First-principles data

Task: estimate the r2SCAN with half a core hole result for an O atom (of a hydroxyl; neighbours Zn at 2.00 Å (which has 4 O), Zn at 2.12 Å (5 O), Zn at 2.19 Å (5 O); H at 0.990 Å; 0.99 Å from the defect) at interstitial H (charge +1; as a hydroxyl; nearest metals Zn at 2.4 Å, Zn at 2.5 Å, Zn at 2.6 Å, Zn at 2.8 Å and Zn at 2.9 Å) in In-Ga-Zn oxide (amorphous, 1:3:6 metal atomic ratio) (1 eV broadening, energies calibrated against the measured ZnO peak) (remark: such values missed their lab check; a learned potential made the glass; includes a lasting rearrangement of the glass).
Answer: photon energy at which the O K-edge absorption cross section first reaches 0.25 Mb 533.61 eV, O K-edge XAS intensity-weighted average energy (IWAE, 528–548 eV) 539.93 eV, energy position of peak 1 of 2 in the O K-edge X-ray absorption near-edge structure 535.4 eV and hν at the 2nd of 2 O K-edge absorption maxima 538.9 eV

Task: estimate the HSE06 on r2SCAN+rVV10 geometries result for Pca2_1 ZrO2:Ce (12.5% of cation sites) with the dopants placed in successive adjacent cation planes perpendicular to the polar phase's c axis (stress-free Zr28Ce4O64 supercell, uniform polarization switching with interchange of the polar and nonpolar layers).
Answer: calculated bandgap (at the transition state) 3.91 eV